Task: estimate the r2SCAN+rVV10 result for polar o-Hf₀.₅Zr₀.₅O₂ co-doped on the cation sublattice with Al (12.5%) and Nb (12.5%) (fully relaxed, single Hf₁₂Zr₁₂Al₄Nb₄O₆₄ SQS).
Answer: Z*(Al), mean 3.40 e, Z*(Hf), mean 5.28 e, Z*(Zr), mean 5.31 e, Z*(Nb), mean 6.11 e and Z*(O), mean -2.58 e

Task: estimate the r2SCAN+rVV10 result for wurtzite AlN with Sr on 8.33% of the cation sites and Sn on 8.33% of the cation sites (stress-free, one quasi-random Al40Sr4Sn4N48 cell).
Answer: average Born effective charge of Al perpendicular to the c axis 2.57 e, Z*33(Al), mean, with axis 3 along c 2.69 e, average Born effective charge of Sr perpendicular to the c axis 2.29 e, Z*33(Sr), mean, with axis 3 along c 2.36 e, average Born effective charge of Sn perpendicular to the c axis 3.22 e and Z*33(Sn), mean, with axis 3 along c 3.56 e

Task: estimate the r2SCAN+rVV10 result for w-AlN ((0001)-oriented film, +3% biaxial strain).
Answer: average Born effective charge of Al perpendicular to the c axis 2.54 e, Z*33(Al), mean, with axis 3 along c 2.73 e, average Born effective charge of N perpendicular to the c axis -2.54 e and Z*33(N), mean, with axis 3 along c -2.73 e

Q: What does r2SCAN+rVV10 give for ZrO₂ in the tetragonal P42/nmc phase with 6.25% aluminum and 6.25% tantalum substitution on the cation sublattice (film constrained in plane to the (001) net of the polar phase, biaxially strained by +2%, own lowest-energy orientation, alloy modeled by one Zr₂₈Al₂Ta₂O₆₄ SQS) (remark: the tetragonal cell is distorted, and is tetragonal only on average)?
A: The Z*(Al), mean is 3.27 e, the Z*(Zr), mean is 5.31 e, the Z*(Ta), mean is 6.16 e and the Z*(O), mean is -2.62 e.